Simulation summary

We ran PBE on KGeAsCl₂ [P6̄m2] (at 3 GPa) and found that its D(E) averaged from about 0.2 eV below to about 0.2 eV above E_F is 1.089 states/eV per atom.
We ran PET-OMAD-S (machine-learned potential) on Ta₂CN [P3m1] and found that its volume per atom is 13.3 A^3/atom.